DFT (r2SCAN) predicts that a Zn atom (bonded to 5 O; 2.78 Å from the defect) at an O vacancy holding two H (charge +2; as one H on metal and a hydroxyl; the missing O was bonded to 4 In; nearest metals In at 2.0 Å, In at 2.3 Å, In at 2.4 Å, In at 2.7 Å and In at 3.6 Å) in amorphous multicomponent oxide with In, Ga and Zn cations in a mole ratio of 2:1:1 (remark: such values missed their lab check; a learned potential made the glass) has a ⁶⁷Zn NMR quadrupolar coupling parameter C_Q of 13.6 MHz and an electric field gradient asymmetry parameter of 0.26.
LAK on r2SCAN geometries predicts that a Zn atom (bonded to 5 O; to 4 O without the defect; 3.73 Å from the defect) at interstitial H (charge -1; as a hydroxyl; nearest metals Ga at 2.4 Å, Zn at 2.5 Å, Zn at 2.6 Å, In at 2.7 Å and In at 2.8 Å) in amorphous InGaZnO4 (cooled at 3 K/ps) (remark: such values missed their lab check; a learned potential made the glass; metals trap two of the electrons, and in HSE06 such forms are almost never as stable as charge +1; includes a lasting rearrangement of the glass; the sign means little, as η is near 1) has a ⁶⁷Zn NMR quadrupolar coupling parameter C_Q of -10.0 MHz.
LAK on r2SCAN geometries predicts that a Zn atom (bonded to 4 O; to 5 O without the defect; 3.80 Å from the defect) at an O vacancy (charge 0; the missing O was bonded to 2 Ga and 1 Zn; nearest metals Ga at 1.4 Å, Ga at 1.6 Å, Zn at 1.7 Å, Ga at 3.1 Å and Ga at 3.5 Å) in amorphous multicomponent oxide with In, Ga and Zn cations in a mole ratio of 1:1:4 (remark: such values missed their lab check; a learned potential made the glass) has a ⁶⁷Zn NMR quadrupolar coupling parameter C_Q of -8.5 MHz.
LAK on r2SCAN geometries predicts that a Zn atom (bonded to 4 O; 2.48 Å from the defect) at an O vacancy holding two H (charge +2; as one H on metal and a hydroxyl; the missing O was bonded to 2 Ga and 1 Zn; nearest metals Ga at 1.7 Å, Zn at 1.9 Å, Ga at 2.5 Å, Ga at 3.1 Å and In at 3.5 Å) in amorphous In-Ga-Zn oxide (In:Ga:Zn = 1:3:2) (remark: such values missed their lab check; a learned potential made the glass) has a ⁶⁷Zn NMR quadrupolar coupling parameter C_Q of -17.5 MHz.
r2SCAN with semicore states predicts that a Zn atom (bonded to 4 O at 1.96 to 2.05 Å) in amorphous multicomponent oxide with In, Ga and Zn cations in a mole ratio of 1:3:6 (defect-free, melt-quenched sample 1) (remark: such values missed their lab check; a learned potential made the glass) has a ⁶⁷Zn NMR quadrupolar coupling parameter C_Q of -19.8 MHz.
LAK on r2SCAN geometries gives a Zn atom (bonded to 4 O; 3.63 Å from the defect) at an O vacancy (charge +2; the missing O was bonded to 2 In and 2 Zn; nearest metals Zn at 2.3 Å, In at 2.5 Å, In at 2.7 Å, Zn at 3.1 Å and Zn at 3.2 Å) in amorphous In-Zn oxide (In:Zn = 1:1) (remark: such values missed their lab check; a learned potential made the glass) a ⁶⁷Zn NMR quadrupolar coupling parameter C_Q of -21.3 MHz.
DFT (r2SCAN) predicts that a Zn atom (bonded to 4 O; 3.07 Å from the defect) at interstitial H (charge +1; as a hydroxyl; nearest metals Zn at 2.5 Å, Zn at 2.5 Å, In at 2.7 Å, In at 2.9 Å and Zn at 3.1 Å) in amorphous InZnO_x (In/Zn = 1/2) (remark: such values missed their lab check; a learned potential made the glass; includes a lasting rearrangement of the glass) has a ⁶⁷Zn NMR quadrupolar coupling parameter C_Q of -10.8 MHz and an electric field gradient asymmetry parameter of 0.69.
LAK on r2SCAN geometries predicts that a Zn atom (bonded to 4 O; 2.18 Å from the defect) at interstitial H (charge -1; as a hydroxyl; nearest metals Zn at 2.2 Å, In at 2.6 Å, Zn at 2.9 Å, In at 3.1 Å and In at 3.1 Å) in amorphous InZnO_x (In/Zn = 2/1) (remark: such values missed their lab check; a learned potential made the glass; the structure isn't a minimum in HSE06; it may ionize in a larger cell; metals trap two of the electrons, and in HSE06 such forms are almost never as stable as charge +1; includes a lasting rearrangement of the glass) has a ⁶⁷Zn NMR quadrupolar coupling parameter C_Q of 31.6 MHz.